Crystal & Case & Functional & Remark & Result \\
\hline
diamond cubic silicon & S$_{Si}$–Pt$_{Si}$ center, charge 0, spin 1, about C3v symmetry, nucleus: Si with 4 Si at 2.36 Å, 3.8 Å from the atom with the most spin, mean of 6 alike & HSE06 & the ground state is unsure; sensitive to the k-mesh & atomic spin population (Voronoi partitioning) 0.048 electrons; s-orbital spin population in the atom's PAW sphere 0.005 electrons; PAW-sphere p spin population of the atom 0.009 electrons; N$_d$↑ − N$_d$↓ in the atom's PAW sphere 0.004 electrons \\
wurtzite aluminum nitride & Os$_{Al}$ center, charge 0, spin 1/2, about Cs symmetry, nucleus: Os with 4 N at 2.00 to 2.14 Å, part of the defect and with the most spin & DD-PBE0 on HSE06 geometries & - & atomic spin population (Voronoi partitioning) 0.645 electrons \\